DFT results

crystal; case; functional; min. d(C–Ru), adsorbate C to surface Ru [angstrom]
phenol adsorbed on bare Ru(0001); 0.99 intact molecules per nm²; rev-vdW-DF2; 2.17